formula  symmetry  functional  volume [Å³ per atom]
SnSrSe2  Pmm2, no. 25  r2SCAN+rVV10  29.1